DFT results

- IrPd3 in #187, in the IrRh3 lattice: DFT-PBEsol D(E_F) 1.625 states/eV per atom
- cubic SrNbO3, (001)-plane biaxial strain: +1.2%: WC (remark: doubtful: the k-mesh, or the interpolation on it, may be too coarse) D(E_F) 0.256 states/eV per atom
- BaSrTa2O6 in #38: DFT-PBEsol (remark: doubtful) D(E_F) 0.254 states/eV per atom
- Y2TiAlO6 in P4/mmm: DFT-PBE D(E_F) 0.327 states/eV per atom
- PtNi5 in #12: DFT-PBE D(E_F) 1.651 states/eV per atom, near-E_F spin polarization -79.46 %, maximum local spin moment 0.734 μB
- HfFeSe in #216, -1.2% uniaxial deformation along [111]: rSCAN D(E_F) 0.022 states/eV per atom
- Ti2Se2STe in #156: DFT (LDA) D(E_F) 0.508 states/eV per atom
- Ca2TiMoO6 in #123: DFT-PBEsol D(E_F) 0.237 states/eV per atom
- zirconium monochloride in #216: PBE+D3(BJ) D(E_F) 1.603 states/eV per atom, energy relative to the R-3m phase 1172 meV per atom
- HfMo3N4 in #123: DFT (LDA) D(E_F) 0.657 states/eV per atom
- RuNiAl2 in #123, ε = +3.6% along [001], all other strain components zero: DFT-PBE D(E_F) 0.355 states/eV per atom, average electron speed at the Fermi level 5.312 10⁵ m/s, applied uniaxial stress (σ > 0 for tension) 9.593 GPa
- GaAlNP in Pmm2: DFT (LDA) D(E_F) 0.030 states/eV per atom